Simulation summary

Ge2Si (space group P2/m) by vdW-DF3-opt2 -> calculated band gap 0.35 eV
Cu₂MoTi₅ (space group No. 139), (100) surface, slab thickness = 4.4 Å by hybrid DFT (HSE06) -> calculated band gap 0.00 eV
Ge₃SiSn₄ (space group No. 156) by hybrid DFT (HSE06) (remark: doubtful) -> calculated band gap 0.22 eV
CrMoN₄W₂ (space group No. 187), (112̄0) surface, slab thickness = 7.0 Å by hybrid DFT (HSE06) -> calculated band gap 0.00 eV